surface step Zn(C2H5)(acac)* → Zn(C2H5)* + acac* on the Ru(0001) surface, acac: acetylacetonate / harmonic transition-state theory on RPBE//rev-vdW-DF2 / log10 of the forward rate constant in s⁻¹ (200 °C): 13.0 / log10 of the forward rate constant in s⁻¹ (300 °C): 13.1 / log10 of the forward rate constant in s⁻¹ (400 °C): 13.1 / log10 of the backward rate constant in s⁻¹ (300 °C, per site at unit coverages): 8.3 / log10 of the reaction probability per collision from the gas (300 °C): -7.0
elementary step CH3NCH2* + * → CH3NCH* + H* on Mo(110) / harmonic transition-state theory on RPBE//rev-vdW-DF2 / log10 of the forward rate constant in s⁻¹ (200 °C): 10.4 / log10 of the forward rate constant in s⁻¹ (300 °C): 10.9 / log10 of the forward rate constant in s⁻¹ (400 °C): 11.3 / log10 of the backward rate constant in s⁻¹ (300 °C, per site at unit coverages): 4.7 / log10 of the reaction probability per collision from the gas (300 °C): 0.0